At the DFT-r2SCAN level, W self-diffusion along the Σ19 (116)[1-10] symmetric tilt grain boundary in bcc W (remark: this method missed its lab check) shows a formation energy of the W vacancy of 1.32 eV and a formation energy of the W self-interstitial of 0.46 eV.